crystal & case & theory & remark & result \\
\hline
AlH(CH$_{3}$) at Al-terminated TiAl(110) (γ phase) precovered by 17.5 F per nm² & supercell area of 1.37 nm² & r²SCAN+rVV10//rev-vdW-DF2 & the same calculation in rev-vdW-DF2 missed its lab check on clean surfaces; the surface itself rearranges; the layer rearranges into a lower form than its reference; the search may have missed a lower arrangement of the layer; may include a further rebuilding of the surface; the slab's lower magnetic state isn't used & formation energy with respect to solid Al and gas-phase CH$_{4}$ 0.18 eV \\
As dangling bond (backed by one As, one Ga and one In) with added SH near the interface of Al$_{2}$O$_{3}$ on As-terminated In$_{0.5}$Ga$_{0.5}$As(001) & depth 0.9 Å in the In$_{0.5}$Ga$_{0.5}$As, upper As-terminated (001) face against Al$_{2}$O$_{3}$, interface 1 & DFT-HSE06 & one site in one model; the passivant doesn't stay bonded at the defect; the defect moves or rebonds away from this site & total spin magnetisation in charge state -2 0.00 μB \\